Crystal	Case	Functional	Remark	Result
methylated amorphous SiO2 (a model of SiOCH), with 2.8 Si-CH3 and 1.4 OH per nm²	reaction O-H* + Ru(tmm)(CO)3 → O-Ru(CO)3(tmm·H)* (Ru(tmm)(CO)3 = tricarbonyl(trimethylenemethane)ruthenium) at a full inhibitor layer of HCOOH (bound by HCOOH + OH* → CHO2* + H2O; 1.4 per nm²), less one molecule per cell,, 1.45 nm² cell	optB88-vdW//r²SCAN+rVV10	not checked against measurements; one patch of a glass that a learned potential made; the slab may have a lower form	apparent barrier (transition state vs. separated reactants) 1.88 eV; E_TS − E_IS, with the adsorbed state as initial state (IS) 2.56 eV; change in transition-state energy on inhibition, inhibited minus uninhibited, most favourable site on each surface 1.66 eV; energy of the adsorbed products relative to the separated reactants 0.89 eV
a-Si3N4 with an areal density of 4.3 per nm² for NH2 and 4.3 per nm² for NH	reaction [C2H3O2]* + Hf(MeCp)2Me(OMe) → Me* + [C2H3O2]Hf(MeCp)2(OMe) (Hf(MeCp)2Me(OMe) = methoxo(methyl)bis(methylcyclopentadienyl)hafnium) at a full inhibitor layer of acetic acid (bound by AcOH + NH2* → C2H3O2* + NH3; 4.3 per nm²), less one molecule per cell,, 1.16 nm² of surface per supercell	optB88-vdW//r²SCAN+rVV10	not checked against measurements; an unconfirmed saddle; its edge-sharing tetrahedra may be unusually reactive; one patch of a glass that a learned potential made; the slab has a lower form	apparent barrier (transition state vs. separated reactants) 0.97 eV; E_TS − E_IS, with the adsorbed state as initial state (IS) 2.31 eV
amorphous Al2O3 with 7.2 OH per nm²	reaction [C5H7O2]* + WCl5 → Cl* + [C5H7O2]WCl4 at a full inhibitor layer of acetylacetone (enol) (bound by Hacac + OH* → C5H7O2* + H2O; 3.6 per nm²), 1.11 nm² cell	optB88-vdW//r²SCAN+rVV10	not checked against measurements; from a constrained structure, not a true saddle; one patch of a glass that a learned potential made; the slab has a lower form; the true top may be higher	apparent barrier (transition state vs. separated reactants) 2.28 eV; E_TS − E_IS, with the adsorbed state as initial state (IS) 3.19 eV
bare Cu(111) slab	reaction [CH3S]* + Ru(tmm)(CO)3 → [CH3S]Ru(tmm)(CO)2* + CO (Ru(tmm)(CO)3 = tricarbonyl(trimethylenemethane)ruthenium) at a full inhibitor layer of methanethiol (bound by MeSH → CH3S* + ½ H2; 6.1 per nm²), 1.48 nm² of surface per supercell	optB88-vdW//r²SCAN+rVV10	not checked against measurements; an unconfirmed saddle	apparent barrier (transition state vs. separated reactants) 1.30 eV; E_TS − E_IS, with the adsorbed state as initial state (IS) 1.97 eV
bare W(110) slab	reaction Mo(NtBu)2(NMe2)2 → Mo(NtBu)2(NMe2)* + NMe2* (Mo(NtBu)2(NMe2)2 = bis(tert-butylimido)bis(dimethylamido)molybdenum) at a full inhibitor layer of 3-hexyne (bound by hexyne → C6H9* + ½ H2; 3.4 per nm²), 1.48 nm² of surface per supercell	optB88-vdW//r²SCAN+rVV10	not checked against measurements; a higher saddle may lie on the way	apparent barrier (transition state vs. separated reactants) 3.13 eV; change in transition-state energy on inhibition, inhibited minus uninhibited, most favourable site on each surface 7.92 eV
clean TiN (100) facet	reaction Mo(PhEt)2 → Mo(PhEt)* + PhEt* (Mo(PhEt)2 = bis(ethylbenzene)molybdenum) at a full inhibitor layer of butylphosphonic acid (bound by BuPO3H2 → PC4H10O3* + ½ H2; 5.6 per nm²), less one molecule per cell,, 1.78 nm² of surface per supercell	r²SCAN+rVV10	not checked against measurements; a structure isn't fully relaxed; a surface atom is drawn up, over an unknown barrier; its electronic state is in doubt; the top may be a constrained point on the way into the layer	apparent barrier (transition state vs. separated reactants) 7.76 eV; change in transition-state energy on inhibition, inhibited minus uninhibited, most favourable site on each surface 7.78 eV
bare Ru(0001) slab	reaction [C2F3O2]* + HfCl4 → Cl* + [C2F3O2]HfCl3* at a full inhibitor layer of CF3COOH (bound by CF3COOH → C2O2F3* + ½ H2; 6.3 per nm²), 1.57 nm² of surface per supercell	optB88-vdW//r²SCAN+rVV10	not checked against measurements; a higher saddle may lie on the way; from a constrained structure, not a true saddle	apparent barrier (transition state vs. separated reactants) 1.72 eV; E_TS − E_IS, with the adsorbed state as initial state (IS) 2.16 eV
Co native oxide surface model: wurtzite CoO(0001), 5.7 OH/nm², all bridging	reaction Ru(EtCp)2 → C14H17Ru* + H* (by C-H scission, and then H2O leaves to the gas; Ru(EtCp)2 = bis(ethylcyclopentadienyl)ruthenium) at a full inhibitor layer of acetylacetone (enol) (bound by Hacac + OH* → C5H7O2* + H2O; 2.8 per nm²), less one molecule per cell,, 1.40 nm² of surface per supercell	rev-vdW-DF2//r²SCAN+rVV10	not checked against measurements; an unconfirmed saddle; this method nearly closes the oxide's gap	apparent barrier (transition state vs. separated reactants) 0.54 eV; E_TS − E_IS, with the adsorbed state as initial state (IS) 1.24 eV; change in transition-state energy on inhibition, inhibited minus uninhibited, most favourable site on each surface 0.33 eV